Crystal; Symmetry; Case; Method; Remark; Result
SnPb3C2Ge2; Pmm2; -1.6% biaxial strain in the (001) plane; HSE06 hybrid DFT; -; "density of states within about 0.2 eV of the Fermi energy 0.211 states/eV per atom; total energy per atom referenced to zero strain 4.323 meV/atom; average in-plane stress (σxx + σyy)/2 (tensile > 0) -1.858 GPa"
Cs₂ZnTiTe₄; I4̄2m; -; r²SCAN+SOC; -; CBM effective mass 1.26 m_e
Zn₃MoO₆; R3; (0001) plane strained biaxially by -2%; r2SCAN meta-GGA; -; calculated lowest direct bandgap 2.071 eV
LiAgGa₂Te₄; I4̄; -; SG4; -; calculated lowest direct bandgap 1.022 eV
wurtzite CdTe; -; +0.5% strain applied along the [0001] axis; r2SCAN meta-GGA; -; lowest ω_opt(Γ) (< 0 if imaginary) 28.65 cm-1
Ag₃SnF₇; Cm; at a pressure of 4 GPa; DFT (PBEsol); -; "lattice constant b 7.156 Å; c-axis lattice parameter 6.031 Å; calculated density 6.612 g/cm³; average nearest-neighbor distance ⟨dNN⟩ 2.115 Å; first-shell Ag bond distance (max.) 2.605 Å; relative volume variation -7.499 %"
SrPdIn; C2/m; -; r2SCAN meta-GGA; -; "electron-phonon coupling constant λ 0.419; mean free path of electrons at 300 K 6.415 nm"
ordered Ga₀.₂Al₀.₈As; I4̄m2; -; r2SCAN meta-GGA; -; directionally averaged hole effective mass (harmonic mean) 0.241 m_e
CaGe2O5; P-1; +1% biaxial strain in the (100) plane; r2SCAN meta-GGA; -; calculated lowest direct bandgap 3.323 eV
LiRhSe₂; R3̄m; -; DFT (PBEsol); -; "transverse sound velocity vt of the polycrystalline aggregate 2.040 km/s; θD^el 259.5 K"
ScGeSbSe₄; R3m; -; rVV10; -; "stiffness matrix element C33 47.19 GPa; stiffness matrix element C44 24.12 GPa; isotropic Poisson ratio (VRH) 0.255"
BeHg₂MgTe₄; I4̄; -; MACE-MPA-0 (machine-learned potential); -; compression modulus 39 GPa
Ba2Ag6SnPb; Amm2; -; r²SCAN+SOC; -; calculated energy gap 0.00 eV
InAlPAs; Pmm2; (001) plane strained biaxially by +3%; r2SCAN meta-GGA; without LO-TO splitting; highest Γ-point phonon frequency 379 cm-1
h-BN; P63/mmc; +1.5% shear strain between [0001] and [1-100]; r²SCAN+rVV10; -; "average nearest-neighbor distance ⟨dNN⟩ 1.444 Å; smallest first-neighbour distance of nitrogen 1.444 Å; first-shell N bond distance (max.) 1.444 Å"
Zr₂AlC MAX phase; -; -; PET-OMat-S (machine-learned potential); -; lowest ω_opt(Γ) (< 0 if imaginary) 62.87 cm-1